First-principles data

We ran hybrid DFT (HSE06) on Pd_Al in ordered In0.5Al0.5P (space group No. 115) and found that its no-phonon line energy for electron trapping by the defect in charge state 0 is 1.51 eV, its dFC (electron capture, initial charge state 0) is 0.18 eV, its average phonon energy for electron capture in charge state 0 is 34 meV, its lower bound on the Huang–Rhys factor S for electron capture in charge state 0 is 5.3, its classical nonradiative multiphonon (NMP) barrier for electron capture in charge state 0 is 2.39 eV and its PL peak position for radiative electron capture by the 0 charge state is 1.32 eV.
When Re on Al's site in GaAl7N8 (space group Cm) (an ordered alloy, on the 4b site with 4 N neighbours at a mean 1.89 Å) is calculated with DD-RSH-CAM, the no-phonon line energy for electron trapping by the defect in charge state +2 is 3.16 eV, the dFC (electron capture, initial charge state +2) is 0.72 eV, the average phonon energy for electron capture in charge state +2 is 88 meV, the lower bound on the Huang–Rhys factor S for electron capture in charge state +2 is 8.2, the classical nonradiative multiphonon (NMP) barrier for electron capture in charge state +2 is 2.07 eV and the PL peak position for radiative electron capture by the +2 charge state is 2.44 eV.